HSE06 hybrid DFT run on Ru2Rh3CoAl6 (I4/mmm, No. 139), neutral Ru_Al defect (next to 2 Co, 4 Rh and 2 Ru), 24-atom cell (remark: doubtful) finished: net spin magnetisation per cell = 4.429 Bohr magnetons
DFT (PBEsol) run on BiSb3S3Te3, Mg_Bi defect in a sheet, 1 in 4 (remark: doubtful: the moment doesn't fit the electron count, so bands are partly filled on this k-mesh) finished: net spin magnetisation per cell = 0.601 Bohr magnetons, max. atomic spin moment m_s = 0.034 Bohr magnetons
DFT (PBEsol) run on copper(III) fluoride (P6_322, No. 182), neutral V_Cu defect, 24-atom cell (remark: doubtful: the cells may be in different spin or electronic states, so their differences needn't come from the stated change) finished: net spin magnetisation per cell = 1 Bohr magnetons
r2SCAN meta-GGA run on calcium metavanadate (C2/m, No. 12), W_V defect, 1 in 6 finished: net spin magnetisation per cell = 1.001 Bohr magnetons, max. atomic spin moment m_s = 0.335 Bohr magnetons
r2SCAN meta-GGA run on RhPdNiAl (F-43m, No. 216), neutral Pd_Al defect, 32-atom cell (remark: doubtful) finished: net spin magnetisation per cell = 10.51 Bohr magnetons
MS1 run on thortveitite-type scandium pyrogermanate, Ag_Ge defect, 1 in 6 finished: net spin magnetisation per cell = 1 Bohr magnetons, max. atomic spin moment m_s = 0.530 Bohr magnetons
DFT (PBEsol) run on monoclinic Ba2BiTaO6, Ni_Bi defect, 1 in 4 (remark: doubtful: the moment doesn't fit the electron count, so bands are partly filled on this k-mesh) finished: net spin magnetisation per cell = 1.891 Bohr magnetons, max. atomic spin moment m_s = 1.576 Bohr magnetons
DFT-LDA run on RbPb2Br5 (Fmmm), Ga substituting for Pb, 1 in 8 finished: net spin magnetisation per cell = 1 Bohr magnetons, max. atomic spin moment m_s = 0.441 Bohr magnetons
DFT (PBEsol) run on BaSrO2 (P-6m2, No. 187), N_O defect, 1 in 18 finished: net spin magnetisation per cell = 1 Bohr magnetons, max. atomic spin moment m_s = 0.702 Bohr magnetons
DFT (PBEsol) run on langasite-type Sr3Fe3Si2SbO14, Ni_Fe defect, 1 in 6 (remark: not the ground state) finished: net spin magnetisation per cell = 28 Bohr magnetons, max. atomic spin moment m_s = 3.731 Bohr magnetons
mBEEF run on zinc telluride (P6_422, No. 181), Co_Zn defect, 1 in 12 finished: net spin magnetisation per cell = 3 Bohr magnetons, max. atomic spin moment m_s = 2.337 Bohr magnetons
r2SCAN meta-GGA run on MnGeO3 (Cmcm), neutral Ge-on-Mn antisite, 30-atom cell (remark: not the ground state) finished: net spin magnetisation per cell = 25 Bohr magnetons, max. atomic spin moment m_s = 4.551 Bohr magnetons
r2SCAN meta-GGA run on rutile-type nickel fluoride, O_F defect, 1 in 16 finished: net spin magnetisation per cell = 1 Bohr magnetons, max. atomic spin moment m_s = 1.809 Bohr magnetons
DFT (PBEsol) run on K2P3 (Fddd, No. 70), Sr_K defect (8-fold site), 1 in 16 (remark: doubtful) finished: net spin magnetisation per cell = 0.322 Bohr magnetons, max. atomic spin moment m_s = 0.015 Bohr magnetons
DSH run on KNaAu2Se2 (Amm2), neutral Se-on-Au antisite, 24-atom cell (remark: doubtful) finished: net spin magnetisation per cell = 0.250 Bohr magnetons, max. atomic spin moment m_s = 0.093 Bohr magnetons
r2SCAN meta-GGA run on M'-lutetium tantalate (P2/c, No. 13), Na_Lu defect, 1 in 4 finished: net spin magnetisation per cell = 2 Bohr magnetons, max. atomic spin moment m_s = 0.429 Bohr magnetons
HSE06 hybrid DFT run on K2FeGeTe4 (I-42m, No. 121), Cu_Fe defect, 1 in 4 finished: net spin magnetisation per cell = 13 Bohr magnetons, max. atomic spin moment m_s = 3.865 Bohr magnetons
r2SCAN meta-GGA run on cubic barium zirconate, Na_Zr defect, 1 in 8 (remark: doubtful: the moment doesn't fit the electron count, so bands are partly filled on this k-mesh) finished: net spin magnetisation per cell = 2.85 Bohr magnetons, max. atomic spin moment m_s = 0.377 Bohr magnetons
N12 run on hexagonal zinc metatitanate, Ir_Ti defect, 25% Ir finished: net spin magnetisation per cell = 0.999 Bohr magnetons, max. atomic spin moment m_s = 0.576 Bohr magnetons
r²SCAN+rVV10 run on LiLa2FeO6 (R-3, No. 148), Cr_Li defect, 1 in 4 (remark: not the ground state) finished: net spin magnetisation per cell = 17 Bohr magnetons, max. atomic spin moment m_s = 3.152 Bohr magnetons
DFT (PBEsol) run on SrGa2B2O7 (R32), Ge substituting for Ga, 25% Ge (remark: doubtful) finished: net spin magnetisation per cell = 0.440 Bohr magnetons, max. atomic spin moment m_s = 0.073 Bohr magnetons
r2SCAN meta-GGA run on Al2NP (P3m1, No. 156), Se_P defect (site 2 of 2), 1 in 8 (remark: doubtful) finished: net spin magnetisation per cell = 0.332 Bohr magnetons, max. atomic spin moment m_s = 0.019 Bohr magnetons
MGGAC run on MgCe2Cu2 (P4/mbm, No. 127), Ag_Mg defect, 1 in 6 (remark: doubtful: the cells may be in different spin or electronic states, so their differences needn't come from the stated change) finished: net spin magnetisation per cell = 13.75 Bohr magnetons, max. atomic spin moment m_s = 1.040 Bohr magnetons
r²SCAN+rVV10 run on FrNiBr3 (P6_3/mmc, No. 194), neutral V_Br defect, 30-atom cell finished: net spin magnetisation per cell = 11 Bohr magnetons, max. atomic spin moment m_s = 1.552 Bohr magnetons